When Hg6Cs2S7 [P42nm, tetragonal] is calculated with r²SCAN+rVV10, the net magnetization is 0.00 μB per atom.

We ran r²SCAN on Fe2LaSi2 [I4/mmm, tetragonal] and found that its net magnetization is 0.00 μB per atom.

We ran r²SCAN on Mn4Ce3Ge4 [Immm, orthorhombic] (remark: the magnetic order is undecided) and found that its net magnetization is 0.00 μB per atom.

When GaInY2Ge [Pmc21, orthorhombic] is calculated with r²SCAN, the net magnetization is 0.00 μB per atom.